Computed values

* In₄Te₂SeS (space group R3m), aluminum at the indium position (site 1 of 4), 1 out of 16: r2SCANh calculated widest gap near the Fermi level 1.126 eV, calculated gap between filled and empty levels 1.126 eV
* Cd₄Zn₃S₄Se₃ (space group R3m), phosphorus at the sulfur position (site 3 of 4), 1 out of 12: r2SCAN+rVV10 (remark: doubtful: the moment doesn't fit the electron count, so bands are partly filled on this k-mesh) calculated widest gap near the Fermi level 1.071 eV, calculated gap between filled and empty levels 0.000 eV
* Hg₃Zn₅SSe₇ (space group Pm), neutral zinc vacancy (site 4 of 5), 32-atom simulation cell: r2SCAN+rVV10 calculated widest gap near the Fermi level 0.817 eV, calculated gap between filled and empty levels 0.000 eV
* Li₂Ag₂TiS₄ (space group I-42m): vdW-DF-C09 calculated widest gap near the Fermi level 1.552 eV, calculated gap between filled and empty levels 1.552 eV
* W₃S₄Te₂ (space group Cm), selenium at the tellurium position (site 1 of 2), 1 out of 6: HSE06+D3(BJ) calculated widest gap near the Fermi level 1.116 eV, calculated gap between filled and empty levels 1.116 eV
* In2Si2O7 (space group Fd-3m), Te substituting for Si, 1 in 8: DFT-r2SCAN calculated widest gap near the Fermi level 1.490 eV, calculated gap between filled and empty levels 1.490 eV
* ullmannite-type IrBiSe, lead at the bismuth position, 1 out of 8: DFT-r2SCAN calculated widest gap near the Fermi level 0.611 eV, calculated gap between filled and empty levels 0.000 eV
* Cu2CdGeTe4 (space group I-42m), Ca substituting for Cu, 1 in 8: AM05 calculated widest gap near the Fermi level 0.395 eV, calculated gap between filled and empty levels 0.000 eV
* Sr₄SSe₃ (space group P2/c), antimony at the selenium position (site 3 of 3), 1 out of 12: GAM calculated widest gap near the Fermi level 1.504 eV, calculated gap between filled and empty levels 0.000 eV
* Ga5AlN4P2 (space group R3), neutral Al-on-Ga antisite (next to 4 N), 24-atom cell: DSH calculated widest gap near the Fermi level 1.667 eV, calculated gap between filled and empty levels 1.667 eV
* ScSbSe₂Te (space group P1), bromine at the tellurium position (next to 2 Sb and 1 Sc), 1 out of 6: rMS-RPBEl calculated widest gap near the Fermi level 0.496 eV, calculated gap between filled and empty levels 0.000 eV
* coesite (SiO₂), germanium at the silicon position (site 1 of 2), 1 out of 8: DFT-r2SCAN calculated widest gap near the Fermi level 5.921 eV, calculated gap between filled and empty levels 5.921 eV; vs measured: undoped SiO2 (quartz, P3121): band gap 9.0 eV (approximate)